DFT results

| crystal | symmetry | system | functional | remark | result | measured |
|---|---|---|---|---|---|---|
| Ru2K4OCl10 | I4/mmm | calcium-on-potassium substitution (12-fold site), 25% Ca doping | hybrid DFT (HSE06) | doubtful: the cells may be in different spin or electronic states, so their differences needn't come from the stated change | theoretical widest DOS gap near the Fermi level EF 2.038 eV; theoretical energy gap between occupied and unoccupied states 2.038 eV | - |
| SbSeO | C2 | sheet, 1-layer-thick film | rVV10 | - | CBM depth below vacuum 3.8 eV | - |
| ZnCd2MgS4 | I-4 | neutral zinc-on-magnesium antisite defect, cell size N_atoms = 32 | DFT (r2SCAN) | - | mean outward NN displacement Δr around the defect -0.080 Å; maximum host-atom displacement 0.081 Å | - |
| SnZrScC(11-20) surface | P-6m2 | 8.3 Å thin film | HSE03 | - | theoretical electronic band gap 0.0 eV | - |
| Sn2Ni9Sb | I4/mmm | neutral vacancy on the nickel sublattice (site 2 of 4), supercell size: 48 atoms, reference: pure elements | PET-OMat-S (machine-learned potential) | - | ΔEf 0.6 eV | - |
| SnSi7Ge8 | P3m1 | - | DFT (r2SCAN) | - | length of lattice vector a 7.906 Å; c-axis length 6.530 Å | - |
| α-Ge3N4 | - | - | SevenNet-l3i5 (machine-learned potential) | - | heat of formation -0.1 eV atom⁻¹ | Ge3N4 (phase not stated): formation enthalpy -15.1 kcal/mol (298 K) |
| Cs2SnCl2I2 | I4/mmm | (100) surface, 13.8 Å film | hybrid DFT (HSE06) | - | surface energy γ 0.1 J/m^2 | - |